{"formula": "La3SiI5", "sg": "P-1", "xc": "DFT-HSE06", "calculated smallest direct gap [eV]": 0.918}
{"formula": "beta-Ge3N4", "sg": "P6_3/m", "case": "(0001) surface plane, 4.7 Å film", "xc": "PBE+D3", "electron affinity χ [eV]": 5.57}
{"formula": "WMo2C3", "sg": "P-6m2", "case": "(11-20) surface, 4.3 Å film", "xc": "DFT (LDA)", "work function Φ [eV]": 4.63}
{"formula": "rock-salt LaTe", "sg": "Fm-3m", "case": "(110) surface, 6.8 Å film", "xc": "DFT-r2SCAN", "average nearest-neighbour interatomic distance [Å]": 3.161, "separation of the film's two opposite outermost atomic planes [Å]": 4.748, "minimum distance between any two atoms [Å]": 3.065}
{"formula": "TiIrO4", "sg": "Cmmm", "case": "(010) surface plane, 9.8 Å film", "xc": "PW91", "remark": "doubtful: it includes the strain energy of another functional's geometry", "surface energy γ [J/m^2]": 0.93}
{"formula": "CuAu-type NiPt", "case": "(101) surface plane, 17.4 Å film", "xc": "revPBE", "electronic density of states near the Fermi level (within about 0.2 eV) [states/eV per atom]": 1.487, "spin polarization near the Fermi level [%]": -59.51, "maximum atom-resolved spin moment [Bohr magnetons]": 0.825}
{"formula": "TaAs2", "sg": "C2/m", "xc": "DFT-r2SCAN", "minimum distance between any two atoms [Å]": 2.434}
{"formula": "NiSi", "sg": "Pmmn", "xc": "r²SCAN+rVV10", "electronic density of states near the Fermi level (within about 0.2 eV) [states/eV per atom]": 0.256, "Fermi velocity averaged over the Fermi surface [10⁵ m/s]": 6.087}
{"formula": "Bi4Sb2Te9", "case": "2D slab", "xc": "DFT-r2SCAN", "electron affinity χ [eV]": 4.36}
{"formula": "ScGaAl2N4", "sg": "Pm", "case": "H_i[0] defect, under +3% of biaxial strain in the (010) plane ({11-20} on the underlying hexagonal axes), 32-atom cell, from the pure elements", "xc": "MACE-MPA-0+D3(BJ) (machine-learned potential)", "energy of formation [eV]": 0.62}
{"formula": "ZrSiC2", "sg": "R3m", "xc": "DFT-PBEsol", "hole effective mass mh* harmonically averaged over directions [m0]": 0.773}
{"formula": "RhPb2", "sg": "I4/mcm", "case": "(101) surface plane, 8.8 Å film", "xc": "DFT-PBEsol", "average nearest-neighbour interatomic distance [Å]": 2.763, "separation of the film's two opposite outermost atomic planes [Å]": 7.212, "minimum distance between any two atoms [Å]": 2.680}
{"formula": "Ag2ClBr", "sg": "R-3m", "case": "Hg substituting for Ag, 1 in 14", "xc": "DFT-r2SCAN", "calculated max. energy gap near EF [eV]": 1.054, "calculated occupied-unoccupied gap [eV]": 0.000}
{"formula": "PtCu5", "sg": "P-3m1", "case": "(10-10) surface plane, 9.1 Å film", "xc": "DFT-r2SCAN", "electronic density of states near the Fermi level (within about 0.2 eV) [states/eV per atom]": 0.357}
{"formula": "CuZnSe2", "sg": "R3m", "case": "(11-20) surface plane, 3.9 Å film", "xc": "DFT-PBEsol", "work function Φ [eV]": 5.76}
{"formula": "InGaPAs", "sg": "Cm", "xc": "DFT-PBEsol", "cell parameter a [Å]": 13.44, "b [Å]": 4.066, "c-axis lattice parameter [Å]": 7.090, "calculated density [g/cm^3]": 5.053, "average nearest-neighbour interatomic distance [Å]": 2.433, "lattice parameter β (conventional cell) [degrees]": 99.80}
{"formula": "alpha-SnO", "sg": "P4/nmm", "xc": "PBE+D3(BJ)", "formation energy from the elements [eV per atom]": -1.37, "measured": "formation enthalpy = -285.8 kJ/mol (romarchite)"}
{"formula": "NiIn2", "sg": "I4/mcm", "case": "(101) surface plane, 4.2 Å film", "xc": "DFT-PBEsol", "remark": "doubtful: it includes the strain energy of another functional's geometry", "surface energy γ [J/m^2]": 1.06}
{"formula": "Ba4ZrSn3P4Cl4", "case": "2D slab", "xc": "DFT-PBEsol", "remark": "doubtful: the cell and its end members may not have kept one structure", "mixing enthalpy ΔH_mix with respect to BaSnPCl and BaZrPCl in the same 2D structure [meV atom⁻¹]": 15.28}
{"formula": "Ag2AlInO4", "sg": "P-31m", "xc": "DFT-PBEsol", "electron band mass [m0]": 0.38}
{"formula": "ordered Ga0.25Al0.75Sb", "sg": "Pm", "xc": "DFT-r2SCAN", "calculated electronic band gap [eV]": 0.87}
{"formula": "LiLaAg2", "sg": "P4/mmm", "xc": "PET-OMAD-S (machine-learned potential)", "remark": "doubtful: the cell and its end members may not have kept one structure", "mixing energy relative to LiAg and LaAg in the Pm-3m structure [meV atom⁻¹]": 143.5}
{"formula": "β-Si3N4", "case": "V_Si[0] defect, 28-atom cell", "xc": "AM05", "remark": "doubtful: the moment doesn't fit the electron count, so bands are partly filled on this k-mesh", "net magnetic moment of the simulation cell (spin only) [Bohr magnetons]": 3.448, "maximum atom-resolved spin moment [Bohr magnetons]": 0.887}
{"formula": "AgGaSeTe", "sg": "Cm", "case": "(010) surface plane, 5.9 Å film", "xc": "r²SCAN+rVV10", "remark": "doubtful: the cells may differ in a second way, such as a distortion that only some of them made, so their differences needn't come from the stated change", "electronic density of states near the Fermi level (within about 0.2 eV) [states/eV per atom]": 0.555}